| Formula | Case | Functional | Remark | Zinc-67 quadrupolar coupling C_Q [MHz] |
|---|---|---|---|---|
| amorphous InGaZnO4 (cooled at 3 K/ps) | Zn atom (bonded to 4 O at 1.99 to 2.14 Å), defect-free, quenched sample 2 | LAK on r²SCAN geometries | such values missed their lab check; a learned potential made the glass | -7.0 |